DFT results

* Pb6SeTe5 in C2/m, +1.2% biaxial strain parallel to (100): GFN1-xTB (tight binding) atomic volume 29.5 Å³ per atom